Y6TeS12 [R-3] | PBEsol | density: 3.952 g/cm³ | mean distance to the nearest neighbour: 2.632 Å | lattice constant a: 11.63 Å | lattice constant c: 11.26 Å | mean distance from the Y site to its 7 nearest neighbours: 2.777 Å
CuHg2InTeS3 [P1] | r2SCAN | density: 6.509 g/cm³ | mean distance to the nearest neighbour: 2.427 Å | lattice constant a: 5.915 Å | lattice constant b: 5.935 Å | lattice constant c: 7.133 Å | mean distance from the In site to its 4 nearest neighbours: 2.576 Å
zirconium molybdenum carbide Zr2MoC [P-6m2] | r2SCAN | density: 7.176 g/cm³ | mean distance to the nearest neighbour: 2.421 Å | lattice constant a: 3.166 Å | lattice constant c: 15.48 Å | mean distance from the Mo site to its 3 nearest neighbours: 2.137 Å
ScIr2AuB2 [Cmmm] | r2SCAN | density: 13.17 g/cm³ | mean distance to the nearest neighbour: 2.326 Å | lattice constant a: 5.395 Å | lattice constant c: 3.292 Å
tantalum vanadium indium carbide TaV3In2C2 [P3m1] | r2SCAN | density: 8.796 g/cm³ | mean distance to the nearest neighbour: 2.270 Å | lattice constant a: 3.055 Å | lattice constant c: 13.72 Å | mean distance from the Ta site to its 3 nearest neighbours: 2.171 Å
silver tin fluoride AgSnF3 [P1] | PBEsol | density: 6.071 g/cm³ | mean distance to the nearest neighbour: 2.178 Å | lattice constant a: 3.462 Å | lattice constant b: 4.697 Å | lattice constant c: 5.217 Å | mean distance from the F site to its first shell of neighbours: 2.371 Å
CaAg3Ga [I4mm] | PBEsol | density: 7.095 g/cm³ | mean distance to the nearest neighbour: 2.677 Å | lattice constant a: 4.129 Å | lattice constant c: 11.90 Å | mean distance from the Ca site to its 18 nearest neighbours: 3.481 Å
L12 TaRh3, uniaxial strain ε = +1.2% along [001] | r2SCAN | density: 14.03 g/cm³ | mean distance to the nearest neighbour: 2.722 Å | shortest distance from Rh to its first shell of neighbours: 2.722 Å | longest distance from Rh to its first shell of neighbours: 2.744 Å | mean transverse strain: -0.358 %
Ga6P5Sb [P3m1] | r2SCAN | density: 4.458 g/cm³ | mean distance to the nearest neighbour: 2.385 Å | lattice constant a: 3.921 Å | lattice constant c: 19.45 Å | mean distance from the Ga site to its 4 nearest neighbours: 2.413 Å
Ge3Sn [P-4m2] | r2SCAN | density: 5.420 g/cm³ | mean distance to the nearest neighbour: 2.530 Å | lattice constant a: 4.171 Å | lattice constant c: 5.929 Å | mean distance from the Sn site to its 4 nearest neighbours: 2.620 Å
RbGaBrCl2 [P1] | r2SCAN | density: 2.990 g/cm³ | mean distance to the nearest neighbour: 2.505 Å | lattice constant a: 7.107 Å | lattice constant b: 7.228 Å | lattice constant c: 8.250 Å | mean distance from Cl to its nearest neighbour: 2.244 Å
Mg3Y2Hf [P4/mmm] | PBEsol | density: 4.866 g/cm³ | mean distance to the nearest neighbour: 3.130 Å | lattice constant a: 3.585 Å | lattice constant c: 11.40 Å | mean distance from the Hf site to its 8 nearest neighbours: 3.033 Å
CsRbCdSnCl6 [R3] | r2SCAN | density: 3.534 g/cm³ | mean distance to the nearest neighbour: 2.814 Å | lattice constant a: 7.655 Å | lattice constant c: 18.39 Å | mean distance from the Cs site to its 6 nearest neighbours: 3.663 Å
B3As2Sb [P3m1] | r2SCAN | density: 5.537 g/cm³ | mean distance to the nearest neighbour: 2.095 Å | lattice constant a: 3.502 Å | lattice constant c: 8.586 Å | mean distance from the B site to its 4 nearest neighbours: 2.146 Å
cadmium mercury telluride Cd3HgTe4 [Amm2] | PBEsol | density: 6.004 g/cm³ | mean distance to the nearest neighbour: 2.791 Å | lattice constant a: 4.612 Å | lattice constant b: 11.19 Å | lattice constant c: 11.23 Å | mean distance from Cd to its 4 nearest neighbours: 2.820 Å
Cr4AlInB4 [C2/m] | r2SCAN | density: 6.543 g/cm³ | mean distance to the nearest neighbour: 2.032 Å | lattice constant a: 5.867 Å | lattice constant b: 5.903 Å | lattice constant c: 5.943 Å | β of the conventional cell: 104.2 °
CsNaMg2P2 [P4mm] | PBEsol | density: 2.803 g/cm³ | mean distance to the nearest neighbour: 2.852 Å | lattice constant a: 4.354 Å | lattice constant c: 8.327 Å | mean distance from the Cs site to its 13 nearest neighbours: 3.844 Å
NaBiTi2O6 (BNT) [R3] | HSE06 | density: 6.006 g/cm³ | mean distance to the nearest neighbour: 1.955 Å | lattice constant a: 5.451 Å | lattice constant c: 13.66 Å | mean distance from the Ti site to its 6 nearest neighbours: 1.980 Å [expt.: Na0.5Bi0.5TiO3 (alloy, rhombohedral perovskite, R3c): density 6.01 g/cm³ (ceramic, X-ray density, powder XRD Rietveld)]
tin lead sulfide SnPbS4 [P21/c] | HSE06 | density: 4.644 g/cm³ | mean distance to the nearest neighbour: 2.368 Å | lattice constant a: 6.867 Å | lattice constant b: 6.875 Å | lattice constant c: 6.881 Å | β of the conventional cell: 91.30 °
Ta-Hf-W-Mo compound TaHfWMo [F-43m] | r2SCAN | density: 15.26 g/cm³ | mean distance to the nearest neighbour: 2.827 Å | lattice constant a: 6.528 Å | mean distance from the Hf site to its 8 nearest neighbours: 2.827 Å
Hf-Zr-Bi compound HfZrBi [I4/mmm] | r2SCAN | density: 11.23 g/cm³ | mean distance to the nearest neighbour: 2.978 Å | lattice constant a: 4.254 Å | lattice constant c: 15.65 Å | mean distance from the Hf site to its 5 nearest neighbours: 3.014 Å
strontium calcium oxide SrCa3O8 [P2] | HSE06 | density: 3.491 g/cm³ | mean distance to the nearest neighbour: 1.785 Å | lattice constant a: 6.842 Å | lattice constant b: 3.707 Å | lattice constant c: 7.107 Å | β of the conventional cell: 117.6 °
K3RbPd2O4 [Cm] | r2SCAN | density: 4.801 g/cm³ | mean distance to the nearest neighbour: 2.336 Å | lattice constant a: 9.216 Å | lattice constant b: 6.088 Å | lattice constant c: 6.294 Å | β of the conventional cell: 110.0 °
YCuSnSeS2 [Cc] | PBEsol | density: 5.405 g/cm³ | mean distance to the nearest neighbour: 2.469 Å | lattice constant a: 3.907 Å | lattice constant b: 12.91 Å | lattice constant c: 10.09 Å | β of the conventional cell: 90.20 °
Zr2Zn2Al3In [Fmmm] | r2SCAN | density: 6.017 g/cm³ | mean distance to the nearest neighbour: 2.901 Å | lattice constant a: 8.202 Å | lattice constant b: 8.209 Å | lattice constant c: 8.344 Å | mean distance from Al to its 12 nearest neighbours: 2.918 Å
ScBiSb2Se2Te4 [Pm] | r²SCAN+D3(BJ) | density: 6.267 g/cm³ | mean distance to the nearest neighbour: 2.856 Å | lattice constant a: 7.325 Å | lattice constant b: 4.152 Å | lattice constant c: 10.46 Å | β of the conventional cell: 103.9 °
PbPo (lead polonide) [F-43m] | r2SCAN | density: 6.764 g/cm³ | mean distance to the nearest neighbour: 3.213 Å | lattice constant a: 7.421 Å | mean distance from the Pb site to its 4 nearest neighbours: 3.213 Å [expt.: PbPo (halite, Fm-3m): density 9.6 g/cm³]
CdHg2In3Sb3Se3 [Cm] | r2SCAN | density: 6.220 g/cm³ | mean distance to the nearest neighbour: 2.688 Å | lattice constant a: 7.849 Å | lattice constant b: 13.60 Å | lattice constant c: 7.756 Å | β of the conventional cell: 109.7 °
zirconium vanadium silicide Zr2VSi2 [P4/mbm] | r2SCAN | density: 5.677 g/cm³ | mean distance to the nearest neighbour: 2.554 Å | lattice constant a: 6.671 Å | lattice constant c: 3.807 Å | mean distance from the Zr site to its 6 nearest neighbours: 2.750 Å
Nb3Ga [Pmmn] | r2SCAN | density: 8.356 g/cm³ | mean distance to the nearest neighbour: 2.696 Å | lattice constant a: 4.683 Å | lattice constant b: 5.485 Å | lattice constant c: 5.392 Å | mean distance from the Nb site to its 12 nearest neighbours: 2.925 Å
Cu2TeI6 [R-3] | r²SCAN+D3(BJ) | density: 5.318 g/cm³ | mean distance to the nearest neighbour: 2.556 Å | lattice constant a: 7.280 Å | lattice constant c: 20.74 Å | mean distance from I to its nearest neighbour: 2.502 Å
Li3N (trilithium nitride) [Pm-3m], uniaxial strain ε = +2% along [001] | r2SCAN | density: 0.982 g/cm³ | mean distance to the nearest neighbour: 1.942 Å | shortest distance from N to its first shell of neighbours: 1.932 Å | longest distance from N to its first shell of neighbours: 1.972 Å | mean transverse strain: -0.033 % [expt.: unstrained Li3N (hexagonal, P6/mmm): density 1.2954 g/cm³]